According to LAK on r2SCAN geometries, an O atom (bonded to 1 In and 2 Ga at 1.83 to 2.13 Å) in amorphous indium-gallium oxide (1:1 In:Ga) (melt-quench model no. 6, without defects) (remark: such values missed their lab check; a learned potential made the glass) has a C_Q (e²qQ/h) of ¹⁷O of 3.79 MHz.
At the r2SCAN with semicore states level, an O atom (bonded to 3 Ga at 1.85 to 1.95 Å) (the lower in coupling of 2 such) in amorphous Ga-Zn oxide (Ga:Zn = 5:1) (defect-free, quenched sample 8) (remark: such values missed their lab check; a learned potential made the glass) shows a C_Q (e²qQ/h) of ¹⁷O of 5.15 MHz.
At the HSE06 on r2SCAN geometries level, an O atom (bonded to 3 In and 1 Zn; 2.64 Å from the defect) at an O vacancy holding one H (charge +1; as H on metal; the missing O was bonded to 2 In and 2 Zn; nearest metals Zn at 1.7 Å, Zn at 1.8 Å, In at 2.5 Å, In at 2.7 Å and Zn at 3.6 Å) in non-crystalline In–Ga–Zn oxide with [In]:[Ga]:[Zn] = 3:1:1 (remark: such values missed their lab check; a learned potential made the glass) shows a C_Q (e²qQ/h) of ¹⁷O of 1.77 MHz.
According to LAK on r2SCAN geometries, an O atom (bonded to 4 In; 2.56 Å from the defect) at interstitial H (charge +1; as a hydroxyl; nearest metals In at 2.5 Å, In at 2.7 Å, In at 2.7 Å, In at 2.8 Å and In at 2.9 Å) in amorphous indium-gallium oxide (2:1 In:Ga) (remark: such values missed their lab check; a learned potential made the glass) has a C_Q (e²qQ/h) of ¹⁷O of -2.02 MHz.
At the LAK on r2SCAN geometries level, an O atom (bonded to 2 Ga and 1 Zn; 2.57 Å from the defect) at an O vacancy with one H 2.5 Å away (charge -1; as H on metal; the missing O was bonded to 1 Ga and 2 Zn; the metals nearest to the vacant site are Zn at 1.3 Å, Ga at 1.7 Å, Ga at 2.8 Å, Zn at 2.9 Å and Zn at 3.4 Å) in amorphous In-Ga-Zn oxide (In:Ga:Zn = 1:3:6) (remark: such values missed their lab check; a learned potential made the glass; metals trap two of the electrons, and in HSE06 such forms are almost never as stable as charge +1) shows a C_Q (e²qQ/h) of ¹⁷O of 4.91 MHz.
At the LAK on r2SCAN geometries level, an O atom (bonded to 3 In and 1 Zn; 3.99 Å from the defect) at an O vacancy (charge 0; the missing O was bonded to 3 In and 1 Zn; nearest metals Zn at 1.8 Å, In at 1.8 Å, In at 2.5 Å, In at 2.7 Å and Zn at 3.8 Å) in amorphous In-Zn oxide (In:Zn = 2:1) (remark: such values missed their lab check; a learned potential made the glass) shows a C_Q (e²qQ/h) of ¹⁷O of 3.03 MHz.
According to r2SCAN, an O atom (bonded to 3 In and 1 Zn; 3.31 Å from the defect) at interstitial H (charge -1; as a hydroxyl; nearest metals Zn at 2.4 Å, In at 2.6 Å, In at 2.6 Å, In at 2.7 Å and In at 2.9 Å) in amorphous indium-zinc oxide (5:1 In:Zn) (remark: such values missed their lab check; a learned potential made the glass; metals trap two of the electrons, and in HSE06 such forms are almost never as stable as charge +1; includes a lasting rearrangement of the glass) has a C_Q (e²qQ/h) of ¹⁷O of 3.28 MHz and a ηQ of 0.72.
At the HSE06 on r2SCAN geometries level, an O atom (bonded to 2 In and 2 Ga; to 1 In and 2 Ga without the defect; 3.46 Å from the defect) at an O vacancy (charge +2; the missing O was bonded to 2 In and 1 Ga; nearest metals In at 2.3 Å, Ga at 2.7 Å, In at 2.8 Å, Ga at 3.1 Å and Ga at 3.3 Å) in non-crystalline In–Ga–Zn oxide with [In]:[Ga]:[Zn] = 1:4:1 (remark: such values missed their lab check; a learned potential made the glass) shows a C_Q (e²qQ/h) of ¹⁷O of -3.54 MHz.
At the LAK on r2SCAN geometries level, an O atom (bonded to 1 In and 3 Zn; 3.80 Å from the defect) at an O vacancy holding two H (charge +2; as one H on metal and a hydroxyl; the missing O was bonded to 3 In and 1 Zn; nearest metals Zn at 1.7 Å, In at 2.0 Å, In at 2.6 Å, In at 3.0 Å and In at 3.6 Å) in amorphous indium-zinc oxide (1:3 In:Zn) (remark: such values missed their lab check; a learned potential made the glass) shows a C_Q (e²qQ/h) of ¹⁷O of -2.07 MHz.
At the r2SCAN with semicore states level, an O atom (bonded to 2 Ga at 1.83 to 1.89 Å) in amorphous Ga2O3 (defect-free, quenched sample 5) (remark: such values missed their lab check; a learned potential made the glass; the sign means little, as η is near 1) shows a C_Q (e²qQ/h) of ¹⁷O of -4.85 MHz.
At the LAK on r2SCAN geometries level, an O atom (bonded to 1 In, 1 Ga and 1 Zn; 3.15 Å from the defect) at interstitial H (charge -1; as a hydroxyl; nearest metals Ga at 2.3 Å, In at 2.3 Å, In at 2.6 Å, In at 2.9 Å and Ga at 2.9 Å) in non-crystalline In–Ga–Zn oxide with [In]:[Ga]:[Zn] = 3:2:1 (remark: such values missed their lab check; a learned potential made the glass; it may ionize in a larger cell; metals trap two of the electrons, and in HSE06 such forms are almost never as stable as charge +1) shows a C_Q (e²qQ/h) of ¹⁷O of 5.36 MHz.
At the LAK on r2SCAN geometries level, an O atom (bonded to 4 In; 2.80 Å from the defect) at an O vacancy holding two H (charge +2; as one H on metal and a hydroxyl; the missing O was bonded to 4 In; nearest metals In at 2.2 Å, In at 2.2 Å, In at 2.2 Å, In at 2.7 Å and In at 3.8 Å) in amorphous indium-gallium oxide (3:1 In:Ga) (remark: such values missed their lab check; a learned potential made the glass) shows a C_Q (e²qQ/h) of ¹⁷O of 1.44 MHz.